First-principles data

At the r²SCAN+rVV10 level, LiNbO3-type MgO₃Si (remark: doubtful: it includes the strain energy of another functional's geometry) shows a ΔEf of -2.97 eV/atom. When MgO3Si (I) is measured, the formation enthalpy is -1548.9 kJ/mol (298.15 K, HF solution calorimetry). At the PBEsol level, Na₄O₆SnTi (#5) shows a ΔEf of -2.10 eV/atom. At the r2SCAN level, GeHfN₈Si₂Sn₂ (#6) (remark: doubtful: it includes the strain energy of another functional's geometry) shows a ΔEf of -0.62 eV/atom. At the PBE level, HgTe (#216) (remark: doubtful: it includes the strain energy of another functional's geometry) shows a ΔEf of -0.14 eV/atom. As measured, HgTe (F-43m) has a formation enthalpy of -33.9 kJ/mol (298 K). At the PBEsol level, Cu₃Ni (#221) shows a ΔEf of 0.01 eV/atom. At the PBE+D3(BJ) level, NbSe₂ (#194) shows a ΔEf of -0.85 eV/atom. According to MACE-MPA-0 (machine-learned potential), LaO₃Y (#11) has a ΔEf of -3.61 eV/atom. At the PBE+D3(BJ) level, SbScSe₂Te (#160) shows a ΔEf of -0.92 eV/atom. At the PBEsol level, NbP (#109) shows a ΔEf of -1.11 eV/atom. According to PBE, Cd₂HgS₃ (#156) has a ΔEf of -0.46 eV/atom. According to SevenNet-l3i5 (machine-learned potential), In3GaO6 (R3) has a ΔEf of -1.61 eV/atom. At the LDA level, TlBiSeTe (R3m) shows a ΔEf of -0.32 eV/atom. At the r²SCAN+D3(BJ) level, SSeW (#156) shows a ΔEf of -0.79 eV/atom. At the r2SCAN level, B₆CoMo₆Ni (#12) shows a ΔEf of -0.50 eV/atom. According to PBE+D3, antifluorite Rb₂S (#225) (remark: doubtful: it includes the strain energy of another functional's geometry) has a ΔEf of -1.25 eV/atom. In the lab, it shows a formation enthalpy of -83.2 kcal/mol (298 K). According to r2SCAN, BaO₆SnSrZr (#216) has a ΔEf of -3.04 eV/atom. At the PBE+rVV10L level, MnP-type PW (remark: doubtful: it includes the strain energy of another functional's geometry) shows a ΔEf of -0.40 eV/atom. At the PET-OMat-S+D3(BJ) (machine-learned potential) level, ordered MoS₀.₅Se₁.₅ (#10) shows a ΔEf of -0.76 eV/atom. At the PBEsol level, CGe₂N₄O₂Si (#1) shows a ΔEf of -0.68 eV/atom. According to r²SCAN+rVV10, ordered ZnS₀.₇₅Se₀.₂₅ (#8) (remark: doubtful: it includes the strain energy of another functional's geometry) has a ΔEf of -0.95 eV/atom. According to PBE, As₃In₄N (#221) (remark: doubtful: it includes the strain energy of another functional's geometry) has a ΔEf of 0.32 eV/atom. At the PW91 level, Au3Ag (C2/m) (remark: doubtful: it includes the strain energy of another functional's geometry) shows a ΔEf of 0.01 eV/atom. At the SevenNet-l3i5 (machine-learned potential) level, Al₂As₄Ga₃P (#160) shows a ΔEf of -0.43 eV/atom. According to PBE, GeSc₂Se₂Te₂ (#25) has a ΔEf of -0.97 eV/atom. At the r²SCAN+rVV10 level, Se₄SnTa (#10) shows a ΔEf of -0.65 eV/atom. According to LDA, N₈Si₃Zr₃ (#166) has a ΔEf of -1.54 eV/atom. At the LDA level, a free-standing 2D crystal of ordered As₂S₁.₅Se₁.₅ (remark: doubtful: it includes the strain energy of another functional's geometry) shows a ΔEf of -0.08 eV/atom. At the PBE+D3(BJ) level, O₈Sn₃Zr (#121) shows a ΔEf of -2.06 eV/atom. According to PBE+SOC, WC-type NNb (#187) (remark: doubtful: it includes the strain energy of another functional's geometry) has a ΔEf of -1.35 eV/atom. As measured, NNb (phase not stated) has a formation enthalpy of -59 kcal/mol (298 K). At the LDA level, a free-standing 2D crystal of S₂Se₂SnTi (#8) (1 monolayer) (remark: doubtful: it includes the strain energy of another functional's geometry) shows a ΔEf of -0.74 eV/atom. According to PET-MAD-S 1.6 (machine-learned potential), InSe (#58) has a ΔEf of -0.65 eV/atom. Experiment gives InSe (phase not stated) a formation enthalpy of -28.2 kcal/mol, or -0.611 eV/atom (298 K, combustion calorimetry). At the PET-OMat-S (machine-learned potential) level, AsCdK₄P (#160) shows a ΔEf of -0.40 eV/atom.